DFT results

At the HSE06 ΔSCF on r2SCAN+rVV10 geometries level, a C atom (in C4H10AlO4; bonded to 3 H and C; one of 2 alike) of the adsorbed product of the step O-AlMe(OiPr)* + O3 → O-Al(OiPr)(OOOMe)* (earlier: AlMe2(OiPr) monomer binds at O-H and loses Me as CH4) on hydroxylated α-cristobalite SiO2(101) (single silanols, 4.9 OH/nm²) (θ = 0.61 nm⁻²) (remark: its lab check passed, but had no case like this; the product may have lower forms) shows a C 1s core-electron binding energy (CEBE) from the adsorbate-free substrate's vacuum level on a scale anchored to one measured line of 290.06 eV.